DFT results

Ru_Al at the RhAl(110)/α-quartz SiO2(0001) coincidence interface with O-terminated SiO2, substituting on the most compressed Al site, one solute atom per 1.25 nm², matched at 10:6 surface cells, rotated by 0°, SiO2 strained by 0.9% and -1.1% by DFT-r2SCAN (remark: not checked against measurements; an idealized interface, with no sites tried inside the SiO2; the partner has distorted) -> energy change on moving the solute from a substitutional site in bulk RhAl to the segregation site 1.97 eV